{"compound": "Sc4In2O9", "space_group": "P-3c1", "system": "conduction electrons", "method": "r²SCAN + SOC", "S (600 K, doping 1e+21 cm⁻³) [uV/K]": -81}
{"compound": "Ag2CuSbS4", "space_group": "I-42m", "system": "valence-band holes", "method": "HSE06 + SOC", "S (600 K, doping 1e+18 cm⁻³) [uV/K]": 632, "S (600 K, doping 1e+19 cm⁻³) [uV/K]": 441, "S (600 K, doping 1e+20 cm⁻³) [uV/K]": 251, "S (600 K, doping 1e+21 cm⁻³) [uV/K]": 111}
{"compound": "paraguanajuatite (bismuth triselenide)", "system": "valence-band holes", "method": "HSE06 + SOC", "S (600 K, doping 1e+18 cm⁻³) [uV/K]": -3}
{"compound": "Ca2Bi2O5", "space_group": "P-1", "system": "conduction electrons", "method": "r²SCAN + SOC", "S (600 K, doping 1e+21 cm⁻³) [uV/K]": -64}
{"compound": "AgPdRhO4", "space_group": "Imma", "system": "valence-band holes", "method": "HSE06 + SOC", "S (600 K, doping 1e+18 cm⁻³) [uV/K]": 778, "S (600 K, doping 1e+19 cm⁻³) [uV/K]": 580, "S (600 K, doping 1e+20 cm⁻³) [uV/K]": 382, "S (600 K, doping 1e+21 cm⁻³) [uV/K]": 193}
{"compound": "K2ZnCr4O14·2H2O", "space_group": "P-1", "system": "valence-band holes", "method": "HSE06 + SOC", "remark": "The holes are so heavy that they may hop rather than move in bands, which the calculation assumes", "S (600 K, doping 1e+18 cm⁻³) [uV/K]": 796, "S (600 K, doping 1e+19 cm⁻³) [uV/K]": 598, "S (600 K, doping 1e+20 cm⁻³) [uV/K]": 400, "S (600 K, doping 1e+21 cm⁻³) [uV/K]": 205}
{"compound": "Ba2CaBi2", "space_group": "Cmc21", "system": "conduction electrons", "method": "HSE06 + SOC", "S (600 K, doping 1e+18 cm⁻³) [uV/K]": -479, "S (600 K, doping 1e+19 cm⁻³) [uV/K]": -286, "S (600 K, doping 1e+20 cm⁻³) [uV/K]": -125, "S (600 K, doping 1e+21 cm⁻³) [uV/K]": -61}
{"compound": "InAsTe3", "space_group": "P21/m", "system": "valence-band holes", "method": "HSE06 + SOC", "S (600 K, doping 1e+19 cm⁻³) [uV/K]": 0}
{"compound": "SrO2 (strontium dioxide)", "space_group": "C2/c", "system": "valence-band holes", "method": "HSE06 + SOC", "S (600 K, doping 1e+18 cm⁻³) [uV/K]": 861, "S (600 K, doping 1e+19 cm⁻³) [uV/K]": 663, "S (600 K, doping 1e+20 cm⁻³) [uV/K]": 465, "S (600 K, doping 1e+21 cm⁻³) [uV/K]": 270}
{"compound": "Bi3SeS3", "space_group": "P21/m", "system": "conduction electrons", "method": "r²SCAN + SOC", "remark": "The undoped crystal's own electrons and holes change the coefficient by 10 μV/K or more up to 10²¹ per cm³ at 300 K, up to 10²¹ at 600 K and up to 10²¹ at 900 K, and the second set's often at heavier doping and lower temperature too. Those values, of which some even have their sign reversed, hang on the overlap, and on giving electrons and holes the same relaxation time. r2SCAN can close a real gap. HSE06 gives these bands no gap", "S (600 K, doping 1e+19 cm⁻³) [uV/K]": -6}
{"compound": "α-Al4SiC4", "system": "conduction electrons", "method": "HSE06 + SOC", "S (600 K, doping 1e+18 cm⁻³) [uV/K]": -551, "S (600 K, doping 1e+19 cm⁻³) [uV/K]": -354, "S (600 K, doping 1e+20 cm⁻³) [uV/K]": -171, "S (600 K, doping 1e+21 cm⁻³) [uV/K]": -49}
{"compound": "elpasolite K2NaScF6", "system": "conduction electrons", "method": "HSE06 + SOC", "S (600 K, doping 1e+18 cm⁻³) [uV/K]": -510, "S (600 K, doping 1e+19 cm⁻³) [uV/K]": -314, "S (600 K, doping 1e+20 cm⁻³) [uV/K]": -137, "S (600 K, doping 1e+21 cm⁻³) [uV/K]": -34}
{"compound": "SrBi2O6", "space_group": "P-31m", "system": "valence-band holes", "method": "HSE06 + SOC", "remark": "The holes are so heavy that they may hop rather than move in bands, which the calculation assumes", "S (600 K, doping 1e+18 cm⁻³) [uV/K]": 891, "S (600 K, doping 1e+19 cm⁻³) [uV/K]": 692, "S (600 K, doping 1e+20 cm⁻³) [uV/K]": 494, "S (600 K, doping 1e+21 cm⁻³) [uV/K]": 296}
{"compound": "Rb2ThF6", "space_group": "P-62m", "system": "valence-band holes", "method": "HSE06 + SOC", "remark": "The holes are so heavy that they may hop rather than move in bands, which the calculation assumes", "S (600 K, doping 1e+18 cm⁻³) [uV/K]": 831, "S (600 K, doping 1e+19 cm⁻³) [uV/K]": 633, "S (600 K, doping 1e+20 cm⁻³) [uV/K]": 435, "S (600 K, doping 1e+21 cm⁻³) [uV/K]": 238}
{"compound": "Sc2Zr8O19", "space_group": "P-4m2", "system": "conduction electrons", "method": "r²SCAN + SOC", "S (600 K, doping 1e+18 cm⁻³) [uV/K]": -522, "S (600 K, doping 1e+19 cm⁻³) [uV/K]": -324, "S (600 K, doping 1e+20 cm⁻³) [uV/K]": -129}
{"compound": "hexagonal GST-225", "system": "conduction electrons", "method": "r²SCAN + SOC", "remark": "The undoped crystal's own electrons and holes change the coefficient by 10 μV/K or more up to 10¹⁹ per cm³ at 300 K, up to 10²⁰ at 600 K and up to 10²¹ at 900 K, and the second set's often at heavier doping and lower temperature too. Those values, of which some even have their sign reversed, hang on the gap, and on giving electrons and holes the same relaxation time. r2SCAN usually makes a gap too narrow", "S (600 K, doping 1e+18 cm⁻³) [uV/K]": 12, "S (600 K, doping 1e+19 cm⁻³) [uV/K]": -3}
{"compound": "ordered MgTe0.8Se0.2", "space_group": "P3m1", "system": "valence-band holes", "method": "HSE06 + SOC", "S (600 K, doping 1e+18 cm⁻³) [uV/K]": 495, "S (600 K, doping 1e+19 cm⁻³) [uV/K]": 303, "S (600 K, doping 1e+20 cm⁻³) [uV/K]": 164, "S (600 K, doping 1e+21 cm⁻³) [uV/K]": 83}
{"compound": "Pd2Sb", "space_group": "Cmc21", "system": "electrons", "method": "r²SCAN + SOC", "remark": "The undoped crystal's own electrons and holes change the coefficient by 10 μV/K or more up to 10²¹ per cm³ at 300 K, up to 10²¹ at 600 K and up to 10²¹ at 900 K, and the second set's often at heavier doping and lower temperature too. Those values, of which some even have their sign reversed, hang on the overlap, and on giving electrons and holes the same relaxation time. HSE06 gives these bands no gap", "S (600 K, doping 1e+20 cm⁻³) [uV/K]": 2, "S (600 K, doping 1e+21 cm⁻³) [uV/K]": 3}
{"compound": "C4H2KN3O", "space_group": "P21/c", "system": "conduction electrons", "method": "r²SCAN + SOC", "remark": "The electrons are so heavy that they may hop rather than move in bands, which the calculation assumes", "S (600 K, doping 1e+18 cm⁻³) [uV/K]": -763, "S (600 K, doping 1e+19 cm⁻³) [uV/K]": -564, "S (600 K, doping 1e+20 cm⁻³) [uV/K]": -365, "S (600 K, doping 1e+21 cm⁻³) [uV/K]": -161}
{"compound": "14H-SiC", "space_group": "P3m1", "system": "electrons", "method": "HSE06 + SOC", "S (600 K, doping 1e+18 cm⁻³) [uV/K]": -567, "S (600 K, doping 1e+20 cm⁻³) [uV/K]": -184, "S (600 K, doping 1e+21 cm⁻³) [uV/K]": -62}
{"compound": "SrP8N14", "space_group": "Cmcm", "system": "electrons", "method": "HSE06 + SOC", "S (600 K, doping 1e+18 cm⁻³) [uV/K]": -586, "S (600 K, doping 1e+19 cm⁻³) [uV/K]": -388, "S (600 K, doping 1e+20 cm⁻³) [uV/K]": -198, "S (600 K, doping 1e+21 cm⁻³) [uV/K]": -62}
{"compound": "Bi3AsTe6", "space_group": "R3m", "system": "conduction electrons", "method": "HSE06 + SOC", "S (600 K, doping 1e+18 cm⁻³) [uV/K]": -5}
{"compound": "ZnPdPt2O6", "space_group": "Cmmm", "system": "electrons", "method": "HSE06 + SOC", "S (600 K, doping 1e+18 cm⁻³) [uV/K]": -755, "S (600 K, doping 1e+19 cm⁻³) [uV/K]": -557, "S (600 K, doping 1e+20 cm⁻³) [uV/K]": -360, "S (600 K, doping 1e+21 cm⁻³) [uV/K]": -178}
{"compound": "HfGeTe", "space_group": "P4/nmm", "system": "conduction electrons", "method": "HSE06 + SOC", "S (600 K, doping 1e+18 cm⁻³) [uV/K]": -4, "S (600 K, doping 1e+19 cm⁻³) [uV/K]": -4, "S (600 K, doping 1e+20 cm⁻³) [uV/K]": -3}